{"compound": "Cd4S2SeTe", "space_group": "C2/m", "method": "GGA-PBEsol", "D(E) averaged from about 0.2 eV below to about 0.2 eV above EF [states/eV per atom]": 0.171}
{"compound": "LaNi2P2 (lanthanum nickel phosphide)", "space_group": "I4/mmm", "method": "GGA-PBEsol", "D(E) averaged from about 0.2 eV below to about 0.2 eV above EF [states/eV per atom]": 0.363, "polarization-averaged intraband plasma energy [eV]": 4.069, "in-plane Drude plasma frequency [eV]": 3.874, "Drude ħω_p (c-axis component) [eV]": 4.435, "orientation-averaged ρλ product [10⁻¹⁶ Ω m²]": 14.99, "in-plane ρλ product [10⁻¹⁶ Ω m²]": 16.64}
{"compound": "NbWO5 (niobium tungsten oxide)", "space_group": "Amm2", "system": "on the lattice of RuWO5", "method": "r²SCAN", "D(E) averaged from about 0.2 eV below to about 0.2 eV above EF [states/eV per atom]": 0.354}
{"compound": "WVSeTe3", "space_group": "P3m1", "method": "LDA", "remark": "doubtful", "D(E) averaged from about 0.2 eV below to about 0.2 eV above EF [states/eV per atom]": 0.434, "spin polarization P close to the Fermi level [%]": -4.74}
{"compound": "intermetallic Au2BiSn", "space_group": "P-6m2", "method": "WC", "D(E) averaged from about 0.2 eV below to about 0.2 eV above EF [states/eV per atom]": 0.451}
{"compound": "HfPtTe4 (hafnium platinum telluride)", "space_group": "P2/m", "method": "LDA", "D(E) averaged from about 0.2 eV below to about 0.2 eV above EF [states/eV per atom]": 0.425}
{"compound": "intermetallic PtPdSn8", "space_group": "C222", "system": "+2% uniaxial strain along [100], other dimensions held", "method": "SCAN", "D(E) averaged from about 0.2 eV below to about 0.2 eV above EF [states/eV per atom]": 0.318}
{"compound": "B19 WIr", "method": "LDA", "D(E) averaged from about 0.2 eV below to about 0.2 eV above EF [states/eV per atom]": 0.611, "average Fermi velocity [10⁵ m/s]": 5.902}
{"compound": "ZnNTe3", "space_group": "C2/m", "method": "LDA", "D(E) averaged from about 0.2 eV below to about 0.2 eV above EF [states/eV per atom]": 0.479}
{"compound": "intermetallic FeCoPd2", "space_group": "I-4m2", "method": "r²SCAN", "D(E) averaged from about 0.2 eV below to about 0.2 eV above EF [states/eV per atom]": 0.777, "average Fermi velocity [10⁵ m/s]": 3.130, "spin polarization P close to the Fermi level [%]": -68.29, "maximum spin magnetic moment on a single atom [μ_B]": 3.262}
{"compound": "TaNb3AsP3", "space_group": "Cm", "method": "vdW-DF", "remark": "doubtful", "D(E) averaged from about 0.2 eV below to about 0.2 eV above EF [states/eV per atom]": 0.144}
{"compound": "MnB2", "space_group": "P6/mmm", "method": "vdW-DF-cx", "remark": "not the ground state", "D(E) averaged from about 0.2 eV below to about 0.2 eV above EF [states/eV per atom]": 0.322, "average Fermi velocity [10⁵ m/s]": 4.766, "spin polarization P close to the Fermi level [%]": -0.82, "maximum spin magnetic moment on a single atom [μ_B]": 1.733, "experiment": "ordered moment 2.6 μB (for Mn, 77 K)"}
{"compound": "intermetallic MnFe3", "space_group": "Pmm2", "system": "+0.8% biaxial strain in the (010) plane", "method": "PW91", "D(E) averaged from about 0.2 eV below to about 0.2 eV above EF [states/eV per atom]": 1.117, "average Fermi velocity [10⁵ m/s]": 3.040, "E(ε) − E(0) [meV per atom]": 2.077, "average in-plane stress (tensile positive) [GPa]": 4.171}
{"compound": "PdReSe4", "space_group": "P3m1", "system": "at 0.5 GPa", "method": "LDA", "D(E) averaged from about 0.2 eV below to about 0.2 eV above EF [states/eV per atom]": 0.734, "spin polarization P close to the Fermi level [%]": 49.45, "maximum spin magnetic moment on a single atom [μ_B]": 0.702}
{"compound": "PtNbS2Se2", "space_group": "P3m1", "method": "r²SCAN+D3(BJ)-ATM", "D(E) averaged from about 0.2 eV below to about 0.2 eV above EF [states/eV per atom]": 0.601}
{"compound": "intermetallic Mo2Ir", "space_group": "Fm-3m", "system": "on the lattice of Mo2Co", "method": "r²SCAN", "D(E) averaged from about 0.2 eV below to about 0.2 eV above EF [states/eV per atom]": 0.684, "average Fermi velocity [10⁵ m/s]": 4.910}
{"compound": "Cu3AsP2Cl2", "space_group": "Fmm2", "method": "PBE+D3", "D(E) averaged from about 0.2 eV below to about 0.2 eV above EF [states/eV per atom]": 0.472}
{"compound": "Mn2AsPSe6", "system": "sheet, on the lattice of Mn2AsPS6", "method": "r²SCAN+rVV10", "remark": "doubtful: a control may not isolate what it is meant to, or may not be quite as described", "D(E) averaged from about 0.2 eV below to about 0.2 eV above EF [states/eV per atom]": 0.449, "spin polarization P close to the Fermi level [%]": 34.06, "maximum spin magnetic moment on a single atom [μ_B]": 3.517}
{"compound": "Sn2S2SeTe", "space_group": "P3m1", "system": "+3.38% shear strain between [11-20] and [1-100]", "method": "LDA+SOC", "D(E) averaged from about 0.2 eV below to about 0.2 eV above EF [states/eV per atom]": 0.243}
{"compound": "TiTaAl4", "space_group": "Amm2", "system": "-3% uniaxial strain along [010]", "method": "GGA-PBEsol", "D(E) averaged from about 0.2 eV below to about 0.2 eV above EF [states/eV per atom]": 0.430, "E(ε) − E(0) [meV per atom]": 7.927, "axial stress under uniaxial loading (tensile positive) [GPa]": -5.291}
{"compound": "iron telluride (FeTe)", "space_group": "P63/mmc", "method": "LAK", "D(E) averaged from about 0.2 eV below to about 0.2 eV above EF [states/eV per atom]": 1.073, "average Fermi velocity [10⁵ m/s]": 2.562, "spin polarization P close to the Fermi level [%]": -60.19, "maximum spin magnetic moment on a single atom [μ_B]": 3.164, "experiment": "FeTe (P4/nmm): ordered moment 2.3 μB (for Fe, approximate)"}
{"compound": "intermetallic AgCu2Pb", "space_group": "F-43m", "method": "LDA", "D(E) averaged from about 0.2 eV below to about 0.2 eV above EF [states/eV per atom]": 0.210, "average Fermi velocity [10⁵ m/s]": 11.58}
{"compound": "rhenium ditelluride (ReTe2)", "space_group": "P-3m1", "method": "rVV10", "D(E) averaged from about 0.2 eV below to about 0.2 eV above EF [states/eV per atom]": 0.718, "average Fermi velocity [10⁵ m/s]": 3.200, "spin polarization P close to the Fermi level [%]": 56.23, "maximum spin magnetic moment on a single atom [μ_B]": 0.902, "energy difference ΔE with respect to the trigonal prismatic 2H phase [meV per atom]": 90.23}
{"compound": "hexagonal epsilon-niobium nitride", "system": "started as P63/mmc", "method": "r²SCAN", "D(E) averaged from about 0.2 eV below to about 0.2 eV above EF [states/eV per atom]": 0.551}